Calculated properties

With PET-OMAD-S (machine-learned potential), we obtain for Cd2BeSeTe2 (Imm2) a min. optical phonon freq. at Γ (imag. as negative) of 36.11 cm-1, a mean phonon thermal conductivity κ_ph at a temperature of 300 K of 3.543 W/(m·K) and a Tr(κ_L)/3 at room temperature with zero isotopic mass variance of 3.614 W/(m·K). With GFN1-xTB (tight binding), we obtain for Si3GeSn2 (P3m1) a min. optical phonon freq. at Γ (imag. as negative) of 27.29 cm-1.